Computed values

crystal & symmetry & system & theory & remark & result \\
\hline
intermetallic Sc$_2$Pd$_5$Au$_5$ & No. 12 & - & WC & - & density of states within about 0.4 eV of the Fermi level 0.321 states/eV per atom \\
Mg6CuGa2 & P-62m & neutral Ga-on-Mg antisite (13-fold site), 27-atom cell & GGA-PBEsol & - & density of states within about 0.4 eV of the Fermi level 0.379 states/eV per atom \\
LaCu4Al8 & Immm & - & r2SCAN meta-GGA & - & density of states within about 0.4 eV of the Fermi level 0.270 states/eV per atom \\
Mg2AgGeTe4 & I-42m & Si substituting for Ge, 1 in 5 & r2SCAN meta-GGA & - & density of states within about 0.4 eV of the Fermi level 0.247 states/eV per atom \\
V$_2$W$_3$N$_5$ (vanadium tungsten nitride) & No. 8 & neutral $\mathrm{Va_{N}}$ (site 4 of 5), simulation box of 30 atoms & r2SCAN meta-GGA & - & density of states within about 0.4 eV of the Fermi level 0.406 states/eV per atom \\
intermetallic WMnFe$_4$ & No. 216 & - & TM & - & density of states within about 0.4 eV of the Fermi level 0.915 states/eV per atom; spin polarisation near the Fermi level -20.09 %; largest spin moment on one atom 3.344 μB \\
intermetallic Ca$_3$PtZn$_8$ & No. 166 & neutral $\mathrm{Va_{Ca}}$ (20-fold site), simulation box of 48 atoms & HISS & - & density of states within about 0.4 eV of the Fermi level 0.348 states/eV per atom \\
Sn$_7$C (tin carbide) & No. 115 & - & r2SCAN meta-GGA & - & density of states within about 0.4 eV of the Fermi level 0.244 states/eV per atom \\
LaAlO & P4/nmm & - & r2SCAN meta-GGA & - & density of states within about 0.4 eV of the Fermi level 0.426 states/eV per atom \\
intermetallic MgFeRhPt & No. 216 & - & GGA-PBEsol & - & density of states within about 0.4 eV of the Fermi level 0.872 states/eV per atom; spin polarisation near the Fermi level -74.28 %; largest spin moment on one atom 3.243 μB \\
MgZrRh & Pnma & Ir substituting for Rh, 1 in 8 & optB86b-vdW & - & density of states within about 0.4 eV of the Fermi level 0.612 states/eV per atom \\
AgP$_2$S$_6$V & - & neutral $\mathrm{P_{S}}$ (site 2 of 3) in a sheet, simulation box of 20 atoms & TM & not the ground state & density of states within about 0.4 eV of the Fermi level 0.281 states/eV per atom; spin polarisation near the Fermi level 22.11 %; net spin moment of the cell 3.026 μB; largest spin moment on one atom 1.689 μB \\
PtAu3 & P-6m2 & Pd substituting for Pt, 1 in 9 & HSE06 hybrid DFT & doubtful & density of states within about 0.4 eV of the Fermi level 0.348 states/eV per atom \\
PuO2 & Fm-3m & N substituting for O, 1 in 16 & r2SCAN meta-GGA & doubtful: the cell isn't fully relaxed & density of states within about 0.4 eV of the Fermi level 0.529 states/eV per atom; spin polarisation near the Fermi level 100 %; net spin moment of the cell 31 μB; largest spin moment on one atom 4.116 μB \\
AgAuCu2In8 & I4/mmm & - & GGA-PBEsol & - & density of states within about 0.4 eV of the Fermi level 0.350 states/eV per atom; highest zone-centre vibration of the computed cell 171.4 cm⁻¹; energy of mixing from AuCuIn4 and AgCuIn4 in the P4/mmm structure 0.703 meV/atom \\
intermetallic SrMgRh$_4$ & No. 216 & neutral $\mathrm{O_{i}}$, simulation box of 24 atoms & HSE03 & - & density of states within about 0.4 eV of the Fermi level 0.606 states/eV per atom \\